With SCAN, we obtain for PdSe (P63/mmc) (remark: doubtful: it includes the strain energy of another functional's geometry) a total energy with respect to the P42/m structure of 110.5 meV atom⁻¹.